LaTaN2F2 (Cmc21) (shear strain of +3.38% between the [001] and [010] directions) was studied in GGA-PBE, where its average nearest-neighbour interatomic distance equals 2.094 Å, its shortest La nearest-neighbour distance equals 2.505 Å and its maximum distance from La to its first-shell neighbors equals 2.700 Å.